Ti3VC2N2 (space group Cm, No. 8), (010)-oriented surface, 5.9 Å film
functional: HSE06
E_vac − E_F: 3.69 eV

IrCu3 intermetallic (space group R-3m, No. 166), (11-20)-oriented surface, 3.9 Å film
functional: PBEsol
E_vac − E_F: 4.58 eV

Zn2Ga2Al3 (space group C2/m), (100) surface, 5.7 Å film
functional: r2SCAN+SOC
E_vac − E_F: 4.25 eV

Pd8AuIn2 intermetallic (space group Immm, No. 71), (001)-oriented surface, 18.0 Å film
functional: HSE06
E_vac − E_F: 4.71 eV

Ti2TaCo3 intermetallic (space group Imma, No. 74), (001)-oriented surface, 17.6 Å film
functional: r2SCAN
E_vac − E_F: 4.42 eV

InGa2N2As (space group Imm2, No. 44), (100)-oriented surface, 5.2 Å film
functional: r2SCAN+SOC
remark: doubtful
E_vac − E_F: 4.57 eV

CoPt2Cu2 intermetallic (space group R3m, No. 160), (11-20)-oriented surface, 8.0 Å film
functional: HSE06
remark: doubtful
E_vac − E_F: 4.56 eV

CrNbCN (space group R3m, No. 160), (11-20)-oriented surface, 9.2 Å film
functional: HSE06
remark: doubtful
E_vac − E_F: 3.67 eV

Dy2O2S (dysprosium oxysulfide) (space group P-3m1, No. 164), (11-20)-oriented surface, 3.8 Å film
functional: PBEsol
E_vac − E_F: 3.82 eV

Hf8C2N3 (space group C2/m), (110) surface, 11.0 Å film
functional: r2SCAN+SOC
E_vac − E_F: 3.13 eV

Hf2CSe (space group R3m, No. 160), (11-20)-oriented surface, 10.1 Å film
functional: r2SCAN
E_vac − E_F: 3.84 eV

Sn2Se3 (space group R-3c), (0001) surface, 9.7 Å film
functional: PBEsol
E_vac − E_F: 4.71 eV

Ba3Ag4Sn2 intermetallic (space group C2/m, No. 12), (010)-oriented surface, 4.8 Å film
functional: HISS
E_vac − E_F: 2.76 eV

rock-salt GaP (space group Fm-3m), (001) surface, 12.7 Å film
functional: PBEsol
E_vac − E_F: 4.80 eV
observed: GaP (F-43m): work function = 4.7 eV

ScAl2Si (scandium aluminum silicide) (space group I-4m2, No. 119), (100)-oriented surface, 5.8 Å film
functional: r2SCAN
E_vac − E_F: 3.79 eV

V5Co intermetallic (space group Cmmm, No. 65), (010)-oriented surface, 12.2 Å film
functional: LDA
E_vac − E_F: 4.56 eV

InSb2Te4, neutral antisite Te on the In sublattice in a sheet, 28-atom cell
functional: HSE06
E_vac − E_F: 4.66 eV

MoPd5 intermetallic (space group Cmmm, No. 65), (010)-oriented surface, 17.4 Å film
functional: PBEsol
E_vac − E_F: 4.71 eV

CaInF6 (calcium indium fluoride) (space group Fm-3m, No. 225), (001)-oriented surface, 4.3 Å film
functional: HSE06
E_vac − E_F: 10.37 eV

La3PAs2 (space group Immm, No. 71), (001)-oriented surface, 6.4 Å film
functional: PBEsol
E_vac − E_F: 3.44 eV

MgCoGe (space group P4/nmm), (100) surface, 17.3 Å film
functional: HISS
E_vac − E_F: 4.22 eV

Y4TaN5 (yttrium tantalum nitride) (space group I4, No. 79), (110)-oriented surface, 10.5 Å film
functional: HSEsol
E_vac − E_F: 2.54 eV

La5CoAu2 intermetallic (space group Pbam, No. 55), (100)-oriented surface, 9.0 Å film
functional: r2SCAN
E_vac − E_F: 2.63 eV

Pt2Cu3Al2 intermetallic (space group R3m, No. 160), (11-20)-oriented surface, 4.1 Å film
functional: LDA
E_vac − E_F: 4.70 eV

NaMn3O6 (space group C2/m), (010) surface, 16.9 Å film
functional: r2SCAN+rVV10
E_vac − E_F: 4.26 eV

Ba2Cu6P3 (barium copper phosphide) (space group P-62m, No. 189), (10-10)-oriented surface, 20.0 Å film
functional: HSE06
remark: doubtful: the cells may differ in a second way, such as a distortion that only some of them made, so their differences needn't come from the stated change
E_vac − E_F: 2.64 eV

PtNi3 intermetallic (space group R-3m, No. 166), (10-10)-oriented surface, 4.5 Å film
functional: r2SCAN
E_vac − E_F: 4.82 eV

ZrNi4P2 (zirconium nickel phosphide) (space group P4_2/mnm, No. 136), (001)-oriented surface, 7.1 Å film
functional: LDA
E_vac − E_F: 4.75 eV

FeAl (iron monoaluminide) (space group Imma, No. 74), (010)-oriented surface, 8.0 Å film
functional: r2SCAN+rVV10
E_vac − E_F: 4.69 eV

Y3NiAl3Ge2 (yttrium nickel aluminum germanide) (space group P-62m, No. 189), (10-10)-oriented surface, 17.9 Å film
functional: vdW-DF
E_vac − E_F: 2.73 eV

Y2SnC (yttrium tin carbide) (space group R-3m, No. 166), (11-20)-oriented surface, 5.4 Å film
functional: HSE06
E_vac − E_F: 2.74 eV

Mg8Bi intermetallic (space group I4/mmm, No. 139), (001)-oriented surface, 8.9 Å film
functional: HSE06
E_vac − E_F: 3.79 eV